Simulation summary

Q: What does SG4 give for Hg2SiSe4 (space group #121)?
A: The mean electron effective mass is 0.11 m_e.

Task: estimate the PBEsol result for Zr2NiSbP (space group #194).
Answer: volume 18.0 Å³/atom

Q: What does PBEsol give for Cd3Zn2S5 (space group I-4m2)?
A: The formation energy is -0.68 eV/atom.

Q: What does r²SCAN+rVV10 give for Fe2Rh3Pt2 (space group #12) (on the lattice of Ir2Rh3Pt2)?
A: The net magnetic moment is 1.32 μB/atom.

Task: estimate the r²SCAN+D3(BJ) result for Y2AuCu (space group #26).
Answer: density of states within about 0.2 eV of the Fermi level 0.732 states/eV per atom

Task: estimate the HSE06 result for Cd5Hg2STe6 (space group #8) (-2.4% biaxial strain in the (001) plane).
Answer: lattice constant a 14.80 Å, lattice constant b 4.470 Å, lattice constant c 14.09 Å, density 6.316 g/cm³, mean distance to the nearest neighbour 2.742 Å and shortest distance from Te to its first shell of neighbours 2.800 Å

Q: What does TM give for Lu2S3 (space group #62)?
A: The calculated band gap is 0.74 eV.
As measured, Lu2S3 (corundum, R-3c) has a band gap of 3.18 eV.

Task: estimate the PBEsol+SOC result for MnN (space group I4/mmm).
Answer: net magnetic moment 0.00 μB/atom

Task: estimate the rVV10 result for CH3N3O2Se (space group #2) (+1.6% biaxial strain in the (010) plane).
Answer: mean electron effective mass 2.58 m_e

Task: estimate the MACE-MPA-0 (machine-learned potential) result for cubic perovskite CsPbCl3.
Answer: bulk modulus 21 GPa
Measurements on CsPbCl3 (Pm-3m) find a bulk modulus of 20.5 GPa (cubic perovskite, 323 K, adiabatic, from single-crystal constants, pulse ultrasonic elastic constants).

Q: What does r²SCAN+rVV10 give for C22H10Cl4N2 (space group #2) (at 1 GPa)?
A: The mean electron effective mass is 1.75 m_e.

Task: estimate the SevenNet-l3i5 (machine-learned potential) result for La3Pt2CuIn3 (space group #189).
Answer: elastic constant C44 22.22 GPa, Poisson's ratio (Hill average) 0.390, longitudinal speed of sound in a polycrystal 3.328 km/s, transverse speed of sound in a polycrystal 1.416 km/s and elastic Debye temperature 164.8 K